Computed values

| Formula | Space group | Theory | Result |
|---|---|---|---|
| Li2RhIn | F-43m | r²SCAN | shear modulus 27 GPa; E 72 GPa |
| triclinic ordered Hf$_{0.875}$Ti$_{0.125}$O$_2$ | P1 | r²SCAN | crystal density 9.78 g/cc; signed distance to the hull of all other phases (positive above) 38 meV per atom; cohesive energy per atom 7.65 eV per atom |